{"compound": "Ca4HoO(BO3)3", "space_group": "Cm", "method": "r²SCAN", "density [g/cm³]": 3.88, "energy above competing phases [meV/atom]": 5}
{"compound": "PH4F", "space_group": "F-43m", "method": "r2SCAN+rVV10", "density [g/cm³]": 1.61, "cohesive energy [eV/atom]": 2.78}
{"compound": "AlTe", "space_group": "R3m", "method": "r2SCAN+rVV10", "density [g/cm³]": 4.10, "energy above competing phases [meV/atom]": 2, "cohesive energy [eV/atom]": 3.56}
{"compound": "Be3P2", "space_group": "I-42d", "method": "r2SCAN+rVV10", "density [g/cm³]": 2.26, "energy above competing phases [meV/atom]": -92, "cohesive energy [eV/atom]": 4.08, "experiment": "Be3P2 (α, Ia-3): density 2.25 g/cm³"}